{"compound": "Si in place of one Rh atom 0.5 Å below the Si-terminated MnP-type RhSi(011) surface", "system": "lattice parameters b < a < c, Si moves off the lattice site on relaxation", "method": "rev-vdW-DF2", "remark": "this method missed its lab check on pure metals", "substitution energy E_sub (Si on the Rh site, elemental solid reference states) [eV]": 1.79}
{"compound": "cyclo[CH₂CH₂CHCHCH]* → CpH* + H* on Si-terminated NiSi₂(111)", "method": "RPBE//rev-vdW-DF2", "remark": "the barrier may be too low, as DFT didn't follow the whole path", "transition-state energy relative to the adsorbed reactant [eV]": 1.03}
{"compound": "vapor-phase elimination of atomic F from MnF₂ to give MnF", "method": "PBE0-D3(BJ)//ωB97X-D3(BJ)", "remark": "not checked against measurements", "bond dissociation energy D_0 [eV]": 5.42}
{"compound": "gas-phase dissociative ionization e⁻ + GeCl2(thf) → GeCl2⁺ + THF + 2 e⁻", "system": "thf: tetrahydrofuran", "method": "ωB97M-V//ωB97X-D3(BJ)", "remark": "not checked against measurements", "thermochemical threshold at 0 K [eV]": 10.95}
{"compound": "Ru_2/SiO₂(101) (α-cristobalite, 4.9 NH₂ nm⁻²)", "system": "most stable cluster geometry obtained, surface reaction not included", "method": "HSE06+D3(BJ)//r2SCAN+rVV10", "remark": "the same calculation in r2SCAN+rVV10 missed its lab check; may include a change of the surface itself; an atom lies within the surface; the program warned about an electronic state; the surface is metastable, as it has a lower form", "binding energy per atom relative to isolated adatoms (positive = bound) [eV]": 0.65, "E_detach (one atom to an isolated adatom) [eV]": 1.30}
{"compound": "Ru(0001), with a quarter layer of O in hcp hollows (2×2)", "system": "C atom (bonded to H, O and 2 C) of intact adsorbed iPrOH, coverage 0.99 per nm²", "method": "RPBE ΔSCF on r2SCAN+rVV10 geometries", "Fermi-referenced C 1s XPS binding energy calibrated to a single measured peak [eV]": 286.43}
{"compound": "gas-phase dissociation MoMeCl5⁻ → MoMeCl4⁻ + Cl", "method": "ωB97M-V//ωB97X-D3(BJ)", "remark": "not checked against measurements; far from the other functionals", "reaction energy for dissociation at 0 K [eV]": 1.70}
{"compound": "gaseous Mg(NH2)(OtBu)", "system": "name: amido(tert-butoxo)magnesium", "method": "ωB97M-V//ωB97X-D3(BJ)", "Mg 3s contribution to the orbital occupied by the extra electron at the optimized anion geometry [%]": 57, "added-electron orbital character not attributable to occupied free-atom shells (geometry-optimized anion) [%]": 33, "rms radius of the anion orbital holding the extra electron after geometry relaxation [Å]": 2.6}